optB86b-vdW gives a 4-layer stack of GaSe in AbbA CaaC AbbA BccB stacking (sites lettered from the bottom, anions in capitals) (remark: not checked against measurements) a valence band edge referenced to the upper vacuum level of -5.420 eV and a CBM energy referenced to the top-surface vacuum level of -4.307 eV.

rev-vdW-DF2//r2SCAN+rVV10 predicts that the etch reaction LiF(s) + Htfac(g) → Li(tfac)(g) + HF(g) (tfac = trifluoroacetylacetonate) of LiF in its bulk form (Fm-3m) (remark: only r2SCAN+rVV10 has a lab check's verdict) has an overall energy of reaction per atom etched of 1.95 eV.

r2SCAN+rVV10 predicts that the reaction Co(OCH3)2* → Co(OCH3)2(g) at the added Co atom (originally bonded to 4 Cl) on CoCl<sub>2</sub>(10-14) plus one CoCl<sub>2</sub> unit (lateral cell area of 1.49 nm²) (remark: not checked against measurements) has an energy required for desorption of the etch product of 2.30 eV.

r2SCAN ΔSCF predicts that a Cl–Sc defect pair (ClO–ScZr) in m-zirconia (charge 0, on the O site with 3 Zr at 2.05 to 2.16 Å, atom: Sc with 6 O at 2.03 to 2.56 Å and 1 Cl at 2.39 Å, part of the defect) (remark: such values missed their lab check, which had only other elements) has a Sc 2p XPS chemical shift vs. Sc on the Zr site (q = -1) of 0.11 eV, an initial-state Sc 2p binding-energy shift with respect to the Sc_Zr defect with charge -1 of 0.13 eV and a final-state relaxation contribution to the Sc 2p BE shift (reference: Sc on the Zr sublattice at charge -1) of -0.02 eV.

HSE06 ΔSCF on r2SCAN geometries predicts that a Mg–S defect pair (MgIn–SP) in indium phosphide (InP) (charge 0, atom: S with 1 Mg at 2.53 Å and 3 In at 2.62 Å, part of the defect) (remark: such values missed their lab check, which had only other elements; one k-point can split like atoms by about 0.3 eV) has a S 2p XPS chemical shift vs. S on the P site (q = +1) of -0.34 eV.

DFT-r2SCAN gives an additional gold atom in the amorphous InGaZnO<sub>4</sub> matrix (net charge +1, Fermi energy at midgap, cell average over ground-state sites) (remark: not checked against measurements; a learned potential made the glass) an E<sub>sol</sub> (ref. bulk Au) of 0.40 eV and an E<sub>sol</sub> vs. isolated Au atom of -3.02 eV.

TASK on r2SCAN geometries gives MgZnO2 (Pmc21) with Mo on 3.12% of the Mg sites (6.6×10²⁰ cm⁻³) (ordered alloy, periodic array of neutral dopants, at the undoped r2SCAN lattice, site symmetry 1, no spin-orbit coupling) (remark: the same calculation in HSE06 missed its lab check; another form is close in energy, and other methods may prefer it; dopant states pin the Fermi level, so the carrier count is an estimate) a calculated E<sub>g</sub>(doped) − E<sub>g</sub>(undoped), taken between host-like band edges of -0.009 eV.

r2SCAN+rVV10 gives ZrO<sub>2</sub> (polar orthorhombic, Pca2_1) with Mg on 3.12% of cation sites and O-site vacancies of which 1.56% of O sites are compensating and 3.12% uncompensated (zero pressure, single Zr<sub>31</sub>MgO<sub>61</sub> SQS realization, uniform (no nucleation or domain walls) switching via Pbcm with through-plane O displacement past the cations) (remark: not checked against measurements) an activation barrier for ferroelectric switching of 118.8 meV per formula unit, a total energy change on polarization reversal with the dopant configuration frozen of 15.4 meV per formula unit and a P<sub>sp</sub> (half the switching charge along c) of 65.9 μC/cm².

binary-encounter-Bethe (BEB) theory on G0W0 levels//ωB97X-D3(BJ) predicts that gaseous SnCl2(thf) (name: dichloro(tetrahydrofuran)tin) (remark: this method missed its lab check) has a maximum total electron-impact ionization cross section of 23.8 Å².

BEEF-vdW on rev-vdW-DF2 geometries gives an ordered monolayer of the phosphonic acid C8H19O3P (R-PO(OH)2 → RPO3H* + ½ H2, R = octyl) on (0001) face of bare titanium (remark: not checked against measurements; r2SCAN+rVV10's magnetism here may be an artefact; a small difference, which magnifies errors; at one density or more, a packing with broken molecules is lower, so the layer may not last; at one density or more, without spin, though the layer may be magnetic; at one density or more, a packing that reacted further is lower, so the layer may not last) a ΔE<sub>rxn</sub> per additional molecule for a coverage change from 3.37 to 3.85 nm⁻² (exothermic if negative) of -3.0 eV.

PBEsol ΔSCF on r2SCAN+rVV10 geometries gives a C atom (bonded to 3 C and Al; one of 3 alike) of intact adsorbed Al(tBu)3 on α-cristobalite SiO<sub>2</sub>(101) with 4.9 Q³ silanols/nm² (adsorption density 0.61 nm⁻²) (remark: its lab check passed, but had no case like this) a C 1s core-level binding energy (CLBE, from the surface's pre-adsorption vacuum level, aligned to one measured peak) of 288.75 eV.

DFT-r2SCAN predicts that Tc replacing Al (TcAl) in alpha-alumina (R-3c) (ground-state structure at each charge state q) (remark: not checked against measurements) has a relaxation volume in charge state 0 of 7.8 Å³.

PBEsol on HSE06 geometries predicts that Os replacing Ga (OsGa) in IGZO (InGaZnO<sub>4</sub>) (P2/m) (Ga and Zn ordered in rows, charge 0, spin 3/2, about Cs symmetry, nucleus: O with 2 Ga at 1.87 to 2.14 Å and 2 Zn at 1.98 Å, 3.63 Å from the atom with the most spin) has a ¹⁷O A<sub>iso</sub> of -7.69 MHz, an A<sub>dip</sub>(¹⁷O) (A∥ = A<sub>iso</sub> + 2A_dip) of -0.80 MHz, a ¹⁷O quadrupole coupling constant of -2.30 MHz and an integrated spin magnetization in the atom's Voronoi volume of 0.018 electrons.

DFT-HSE06 predicts that a Si dangling bond (backed by two Si and one O) near the interface of HfSiO4 on Si(001) (0.6 Å into the Si from interface 2, the lower (001) face of Si against HfSiO4, total charge 0, reaction: Si• + H2S → Si-SH + H) (remark: one path at one site in one model; the bonds that change differ from those named; the released atom ends up bonded, not free; not checked against measurements) has a reverse barrier of 0.87 eV.

PBE0-D3(BJ) on r2SCAN+rVV10 geometries gives the reaction Si-O + H2S → Si-SH + H-O of one molecule with one Si-O bond in glassy phosphosilicate network of composition Si<sub>32</sub>P<sub>4</sub>O<sub>74</sub> with 0.125 P atoms per Si (one representative site, d(Si–O) = 1.62 Å, ∠Si–O–Si = 141°, attacked Si bound to 4 O, leaving O to 2 Si) (remark: barely checked against measurements; the glass is a bond-switching model; other bonds change too; probably about 0.2 eV too low, to judge by coupled cluster on molecules) a ΔE‡ (relative to the separated gas molecule and glass) of 2.37 eV and an energy barrier relative to the most stable pre-reaction complex at the bond of 1.97 eV.

PBEsol ΔSCF on r2SCAN+rVV10 geometries gives a C atom (bonded to H, 2 C and Ru; one of 3 alike) of intact adsorbed (benzene)(1,3-cyclohexadiene)ruthenium on clean (110) surface of molybdenum (adsorption density 0.89 nm⁻²) (remark: its lab check passed, but had no case like this; partly dissociated, with a bond stretched by over 18%; a charge-transfer final state, so the main line may lie higher) a C 1s core-level binding energy relative to E<sub>F</sub> (calibrated against one experimental peak) of 284.47 eV.

RPBE//rev-vdW-DF2 gives the reaction Mo(NH3)Cp2* → Mo(NH2)Cp2* + H* on Mo/N-terminated β-Mo2N(001) (remark: this method puts whole depositions too far uphill; an adsorbate's ring lies on the surface, and has nearly left its metal) a Δ<sub>r</sub>E for separately adsorbed species of -0.94 eV.

DFT-HSE06 gives Re replacing Al (ReAl) in normal spinel magnesium aluminate (remark: a charge may not be stable) a lower end of the stable charge-state range of -2 e.

transition-state theory on r2SCAN+rVV10 gives a single platinum adatom at a close-packed step of W(110) (remark: this method missed its lab check on barriers; the slab's magnetism may be an artefact) a step-edge diffusion hop rate per path along the lower side of the step at 25 °C of 6200 s⁻¹, a step-edge diffusion hop rate per path along the lower side of the step at 100 °C of 310000 s⁻¹, a step-edge diffusion hop rate per path along the lower side of the step at 250 °C of 2.7e+07 s⁻¹ and a step-edge diffusion hop rate per path along the lower side of the step at 400 °C of 3.2e+08 s⁻¹.

PBE0-D3(BJ)//ωB97X-D3(BJ) gives the gas-phase ion-pair formation e⁻ + Se(NEt2)(OH) → Se(OH)⁻ + NEt2⁺ (rearranged) + e⁻ (remark: not checked against measurements) a thermochemical onset at 0 K of 5.65 eV.

DFT-r2SCAN predicts that ZnSe (F-43m) with As on 3.12% of the Se sites (6.9×10²⁰ cm⁻³) (periodic array of neutral dopants, at the undoped r2SCAN lattice, no spin-orbit coupling) (remark: the same calculation in HSE06 missed its lab check) has a calculated E<sub>g</sub>(doped) − E<sub>g</sub>(undoped), taken between host-like band edges of -0.114 eV.

RPBE at r2SCAN's lattice predicts that a Zn–H defect pair (Zn<sub>Ga</sub>–H<sub>i</sub>) in CuAu-I ordered In<sub>0.5</sub>Ga<sub>0.5</sub>As (In and Ga in alternate (001) planes (the real alloy is mostly random), charge 0, Cs symmetry, local vibrational mode: the highest of 3, mainly a stretch of As-H) has a vibrational wavenumber in the harmonic approximation using a cell with 64 sites and a single k point of 2048 cm-1.

CCSD(T)//ωB97X-D3(BJ) predicts that the gas-phase ion-pair formation e⁻ + InMe3(OMe2) → InMe3⁻ + Me2O⁺ + e⁻ (remark: not checked against measurements) has a thermochemical onset at 0 K of 10.22 eV.

r2SCAN+rVV10 on r2SCAN geometries predicts that an extra Pt atom in hydrogenated amorphous silicon nitride (SiN:H) with 20% H (Fermi level at mid-gap) (remark: not checked against measurements; the glass is a bond-switching model) has a most stable charge state of 0.00 e.